{"compound": "an N dangling bond (backed by two Ga and one Al) near the interface of Al2O3 on Al0.25Ga0.75N(0001)", "system": "1.1 Å into the Al0.25Ga0.75N from interface 2, the N face, (000-1), of Al0.25Ga0.75N against Al2O3, total charge 0, reaction: N-H → bare N + H on a nearby anion", "method": "HISS + transition-state theory with a kT/h prefactor", "remark": "one path at one site in one model; not checked against measurements", "log10 of the zero-point-corrected forward rate per second (at 125 °C)": -14.1, "log10 of the zero-point-corrected forward rate per second (at 400 °C)": -2.9}
{"compound": "near-interface Si dangling bond with two Si and one Ge back-bonds in the HfO₂/SiO₂/Si-strained Si₀.₇₅Ge₀.₂₅(001) stack", "system": "0.4 Å into the Si0.75Ge0.25 from interface 1, the upper (001) face of Si0.75Ge0.25 against SiO2, total charge 0, reaction: Si-H + H′2 → Si-H′ + HH′", "method": "r2SCAN+rVV10 + transition-state theory with a kT/h prefactor", "remark": "one path at one site in one model; more than one step, with one saddle converged; the same calculation in HSE06 missed its lab check", "log10 of the zero-point-corrected forward rate per second (at 125 °C)": -20.5, "log10 of the zero-point-corrected forward rate per second (at 400 °C)": -6.6, "log10 of the zero-point-corrected reverse rate per second (at 125 °C)": -16.8, "log10 of the zero-point-corrected reverse rate per second (at 400 °C)": -4.4}
{"compound": "SiO₂ on biaxially strained Si₀.₅Ge₀.₅(001) (in-plane lattice constant of Si)", "system": "Si dangling bond (backed by two Si and one Ge, a centre of the Pb family) near the interface, 0.9 Å into the Si0.5Ge0.5 from interface 1, total charge 0, reaction: Si-H → H in one of that atom's back bonds", "method": "r2SCAN + transition-state theory with a kT/h prefactor", "remark": "one path at one site in one model; the same calculation in HSE06 missed its lab check", "log10 of the zero-point-corrected forward rate per second (at 125 °C)": -8.4, "log10 of the zero-point-corrected forward rate per second (at 400 °C)": 0.5}
{"compound": "V_O near the a-Y₂O₃/a-SiO₂ interface", "system": "1.3 Å into the amorphous Y2O3 from interface 1, total charge 0, reaction: among the atoms of the O vacancy + H2, a step that breaks Y-O, Y-H, Y-O and Y-H and forms Y-H, Y-O, Y-H and Y-H", "method": "HISS + transition-state theory with a kT/h prefactor", "remark": "one path at one site in one model; a more direct path may be much lower; an end point may not be fully relaxed; more than one step, with one saddle converged; not checked against measurements", "log10 of the zero-point-corrected forward rate per second (at 125 °C)": -6.4, "log10 of the zero-point-corrected forward rate per second (at 400 °C)": 1.7}
{"compound": "N vacancy near the interface of Si₃N₄ on polar Al₀.₂₅Ga₀.₇₅N surfaces", "system": "1.8 Å into the amorphous Si3N4 from interface 2, the N face, (000-1), of Al0.25Ga0.75N against Si3N4, total charge +2, reaction: H in the N vacancy → the vacancy + H on a nearby anion", "method": "HSE06 + transition-state theory with a kT/h prefactor", "remark": "one path at one site in one model; not checked against measurements", "log10 of the zero-point-corrected forward rate per second (at 125 °C)": -25.8, "log10 of the zero-point-corrected forward rate per second (at 400 °C)": -9.7, "log10 of the zero-point-corrected reverse rate per second (at 125 °C)": -2.2, "log10 of the zero-point-corrected reverse rate per second (at 400 °C)": 4.2}
{"compound": "a regular O atom near the interface of amorphous Al2O3 on ZnO(11-20)", "system": "5.3 Å into the amorphous Al2O3 from interface 2, total charge +1, reaction: among the atoms of O-H, a step that breaks O-Al, Al-O, Al-O, Al-O and O-H and forms O-H, Al-O, Al-O, Al-O, Al-O and Al-O", "method": "HSE06 + transition-state theory with a kT/h prefactor", "remark": "one path at one site in one model; a more direct path may be much lower; HSE06 and r2SCAN have different tops; not checked against measurements", "log10 of the zero-point-corrected forward rate per second (at 125 °C)": -2.4, "log10 of the zero-point-corrected forward rate per second (at 400 °C)": 4.1}
{"compound": "SiO2 on Si0.75Ge0.25(001) strained to Si", "system": "Si dangling bond (backed by two Si and one Ge, a centre of the Pb family) near the interface, 0.9 Å into the Si0.75Ge0.25 from interface 1, total charge 0, reaction: Si-H + H2S → Si-SH + H2", "method": "HISS + transition-state theory with a kT/h prefactor", "remark": "one path at one site in one model; the reactants have a lower arrangement; not checked against measurements", "log10 of the zero-point-corrected forward rate per second (at 125 °C)": -3.7, "log10 of the zero-point-corrected forward rate per second (at 400 °C)": 3.3}
{"compound": "Ge_2Si≡Ge• near SiO₂ on relaxed Si₀.₂₅Ge₀.₇₅(001)", "system": "0.5 Å into the Si0.25Ge0.75 from interface 2, total charge 0, reaction: Ge• + HCl → Ge-Cl + H", "method": "r2SCAN+rVV10 + transition-state theory with a kT/h prefactor", "remark": "one path at one site in one model; a route with other bond changes is lower; not checked against measurements", "log10 of the zero-point-corrected forward rate per second (at 125 °C)": -0.1, "log10 of the zero-point-corrected forward rate per second (at 400 °C)": 5.5}
{"compound": "near-interface Si dangling-bond defect backed by one Si and two O in SiO₂ on Si(111)", "system": "1.4 Å into the amorphous SiO2 from interface 1, total charge 0, reaction: Si-H + H2O → Si-OH + H2", "method": "HISS + transition-state theory with a kT/h prefactor", "remark": "one path at one site in one model; not checked against measurements", "log10 of the zero-point-corrected forward rate per second (at 125 °C)": -7.6, "log10 of the zero-point-corrected forward rate per second (at 400 °C)": 1.0, "log10 of the zero-point-corrected reverse rate per second (at 125 °C)": -16.0, "log10 of the zero-point-corrected reverse rate per second (at 400 °C)": -4.0}
{"compound": "As_2O≡Ga• centre near the interface of Al₂O₃ on cation-terminated In₀.₅Ga₀.₅As(001)", "system": "0.5 Å into the In0.5Ga0.5As from interface 2, the lower cation-terminated (001) face of In0.5Ga0.5As against Al2O3, total charge 0, reaction: Ga-Cl + H2O → Ga-OH + HCl", "method": "r2SCAN+rVV10 + transition-state theory with a kT/h prefactor", "remark": "one path at one site in one model; not checked against measurements", "log10 of the zero-point-corrected forward rate per second (at 125 °C)": -6.1, "log10 of the zero-point-corrected forward rate per second (at 400 °C)": 1.9}
{"compound": "O vacancy near the interface of SiO₂ on polar GaN surfaces", "system": "2.8 Å into the amorphous SiO2 from interface 2, the N face, (000-1), of GaN against SiO2, total charge 0, reaction: Si-Si + H2 → Si-H + H-Si", "method": "r2SCAN + transition-state theory with a kT/h prefactor", "remark": "one path at one site in one model; not checked against measurements", "log10 of the zero-point-corrected forward rate per second (at 125 °C)": -1.7, "log10 of the zero-point-corrected forward rate per second (at 400 °C)": 4.5, "log10 of the zero-point-corrected reverse rate per second (at 125 °C)": -20.9, "log10 of the zero-point-corrected reverse rate per second (at 400 °C)": -6.9}
{"compound": "near-interface Si dangling bond backed by three Si, HfSiO₄ on Si(001)", "system": "0.6 Å into the Si from interface 1, the upper (001) face of Si against HfSiO4, total charge +1, reaction: Si-H + H on an anion → bare Si + H2", "method": "HISS + transition-state theory with a kT/h prefactor", "remark": "one path at one site in one model; the H2 is bound to the site; the reactants have a lower arrangement; the same calculation in HSE06 missed its lab check", "log10 of the zero-point-corrected forward rate per second (at 125 °C)": 4.9, "log10 of the zero-point-corrected forward rate per second (at 400 °C)": 8.4}
{"compound": "near-interface Si dangling bond backed by three Si, HfO₂ on Si(001)", "system": "0.7 Å into the Si from interface 2, the lower (001) face of Si against HfO2, total charge 0, reaction: Si-H → bare Si + H on a nearby anion", "method": "HSE06 + transition-state theory with a kT/h prefactor", "remark": "one path at one site in one model; this method missed its lab check", "log10 of the zero-point-corrected forward rate per second (at 125 °C)": -2.0, "log10 of the zero-point-corrected forward rate per second (at 400 °C)": 4.3}
{"compound": "an O dangling bond (backed by one Hf) near the interface of amorphous HfO2 on monolayer WS2", "system": "1.4 Å into the amorphous HfO2 from interface 1, total charge 0, reaction: O-H → bare O + H on a nearby anion", "method": "RPBE + transition-state theory with a kT/h prefactor", "remark": "one path at one site in one model; not checked against measurements", "log10 of the zero-point-corrected forward rate per second (at 125 °C)": 4.4, "log10 of the zero-point-corrected forward rate per second (at 400 °C)": 8.1}
{"compound": "a Si dangling bond (backed by two Si and one O) near the interface of Al2O3 on Si(001)", "system": "0.6 Å into the Si from interface 1, the upper (001) face of Si against Al2O3, total charge -1, reaction: Si-H + H in a bond of the channel → bare Si + H2", "method": "HISS + transition-state theory with a kT/h prefactor", "remark": "one path at one site in one model; the bonds that change differ from those named; the same calculation in HSE06 missed its lab check", "log10 of the zero-point-corrected forward rate per second (at 125 °C)": -3.5, "log10 of the zero-point-corrected forward rate per second (at 400 °C)": 3.4, "log10 of the zero-point-corrected reverse rate per second (at 125 °C)": -1.6, "log10 of the zero-point-corrected reverse rate per second (at 400 °C)": 4.5}
{"compound": "a regular Al-O bond near the interface of Al2SiO5 on GaN(0001)", "system": "1.4 Å into the amorphous Al2SiO5 from interface 1, the Ga face, (0001), of GaN against Al2SiO5, total charge 0, reaction: Al-O + H2 → Al-H + H-O", "method": "r2SCAN + transition-state theory with a kT/h prefactor", "remark": "one path at one site in one model; the bonds that change differ from those named; not checked against measurements", "log10 of the zero-point-corrected forward rate per second (at 125 °C)": -19.4, "log10 of the zero-point-corrected forward rate per second (at 400 °C)": -6.0, "log10 of the zero-point-corrected reverse rate per second (at 125 °C)": 7.5, "log10 of the zero-point-corrected reverse rate per second (at 400 °C)": 10.0}
{"compound": "germanium dangling bond with two Ge neighbors and one O neighbor, near the interface between Ge(001) and HfO₂", "system": "0.4 Å into the Ge from interface 2, the lower (001) face of Ge against HfO2, total charge 0, reaction: Ge-H → H in one of that atom's back bonds", "method": "RPBE + transition-state theory with a kT/h prefactor", "remark": "one path at one site in one model; not checked against measurements", "log10 of the zero-point-corrected forward rate per second (at 125 °C)": -1.7, "log10 of the zero-point-corrected forward rate per second (at 400 °C)": 4.5, "log10 of the zero-point-corrected reverse rate per second (at 125 °C)": 6.7, "log10 of the zero-point-corrected reverse rate per second (at 400 °C)": 9.4}
{"compound": "germanium dangling bond with two O back-bonds and one Ge back-bond near the GeO₂/Ge(001) interface (model no. 2)", "system": "1.1 Å into the amorphous GeO2 from interface 1, total charge 0, reaction: Ge-H + H2O → Ge-OH + H2", "method": "HISS + transition-state theory with a kT/h prefactor", "remark": "one path at one site in one model; an end point may not be fully relaxed; more than one step, with one saddle converged; not checked against measurements", "log10 of the zero-point-corrected forward rate per second (at 125 °C)": -4.5, "log10 of the zero-point-corrected forward rate per second (at 400 °C)": 2.9}
{"compound": "an N dangling bond (backed by two Si) near the interface of Si3N4 on the polar faces of GaN", "system": "2.7 Å into the amorphous Si3N4 from interface 1, the Ga face, (0001), of GaN against Si3N4, total charge 0, reaction: N-H + H′2 → N-H′ + HH′", "method": "r2SCAN + transition-state theory with a kT/h prefactor", "remark": "one path at one site in one model; only one step of a longer route, starting from an intermediate; not checked against measurements", "log10 of the zero-point-corrected forward rate per second (at 125 °C)": -2.6, "log10 of the zero-point-corrected forward rate per second (at 400 °C)": 4.0, "log10 of the zero-point-corrected reverse rate per second (at 125 °C)": -2.6, "log10 of the zero-point-corrected reverse rate per second (at 400 °C)": 4.0}
{"compound": "C dangling-bond center (C occupying an outermost-layer Si site, three back bonds to C) near the interface in model 4 of SiO₂ on the (0001) and (000-1) faces of 4H-SiC", "system": "0.9 Å into the 4H-SiC from interface 1, the Si face, (0001), of 4H-SiC against SiO2, total charge 0, reaction: C-H + NH3 → C-NH2 + H2", "method": "HSE06 + transition-state theory with a kT/h prefactor", "remark": "one path at one site in one model; the bonds that change differ from those named; not checked against measurements", "log10 of the zero-point-corrected forward rate per second (at 125 °C)": -32.5, "log10 of the zero-point-corrected forward rate per second (at 400 °C)": -13.7, "log10 of the zero-point-corrected reverse rate per second (at 125 °C)": -24.1, "log10 of the zero-point-corrected reverse rate per second (at 400 °C)": -8.7}
{"compound": "dangling bond of N3≡Ga• type near the GaN(0001)/HfO₂ interface", "system": "0.7 Å into the GaN from interface 1, the Ga face, (0001), of GaN against HfO2, total charge 0, reaction: Ga• + HF → Ga-F + H", "method": "LC-ωPBE + transition-state theory with a kT/h prefactor", "remark": "one path at one site in one model; the released atom ends up bonded, not free; not checked against measurements", "log10 of the zero-point-corrected forward rate per second (at 125 °C)": 5.7, "log10 of the zero-point-corrected forward rate per second (at 400 °C)": 8.9}
{"compound": "O vacancy near the monoclinic-HfO₂(001)/amorphous-SiO₂ interface", "system": "5.9 Å into the monoclinic HfO2 from interface 2, total charge +1, reaction: H in the O vacancy → the vacancy + H on a nearby anion", "method": "r2SCAN + transition-state theory with a kT/h prefactor", "remark": "one path at one site in one model; not checked against measurements", "log10 of the zero-point-corrected forward rate per second (at 125 °C)": -30.4, "log10 of the zero-point-corrected forward rate per second (at 400 °C)": -12.5}
{"compound": "normal Si-N bond in the near-interface region of the Si₄O₅N₂/Si(001) stack", "system": "0.9 Å into the Si from interface 1, total charge 0, reaction: Si-N + H2 → Si-H + H-N", "method": "RPBE + transition-state theory with a kT/h prefactor", "remark": "one path at one site in one model; not checked against measurements", "log10 of the zero-point-corrected forward rate per second (at 125 °C)": -2.8, "log10 of the zero-point-corrected forward rate per second (at 400 °C)": 3.8, "log10 of the zero-point-corrected reverse rate per second (at 125 °C)": -9.5, "log10 of the zero-point-corrected reverse rate per second (at 400 °C)": -0.1}
{"compound": "a Si dangling bond (backed by three C) near the interface of Al2O3 on 4H-SiC(0001)", "system": "0.8 Å into the 4H-SiC from interface 1, the Si face, (0001), of 4H-SiC against Al2O3, total charge 0, reaction: Si-H → H in one of that atom's back bonds", "method": "RPBE + transition-state theory with a kT/h prefactor", "remark": "one path at one site in one model; the same calculation in HSE06 missed its lab check", "log10 of the zero-point-corrected forward rate per second (at 125 °C)": -26.7, "log10 of the zero-point-corrected forward rate per second (at 400 °C)": -10.3}